| Crystal | Space group | Theory | Real part ε1 of the complex permittivity for 633 nm light | Imaginary part of the dielectric function at 633 nm |
|---|---|---|---|---|
| Sc4Pd2Cu3 | C2/m | r2SCAN meta-GGA | -4.2 | 11 |
| V3Mo3Al2 | R32 | r2SCAN meta-GGA | 4.3 | 32 |
| Sr2Pd4Ge3Si | P-4m2 | r2SCAN meta-GGA | -11 | 10 |
| La5PdSn2 | Pbam | r2SCAN meta-GGA | -0.13 | 16 |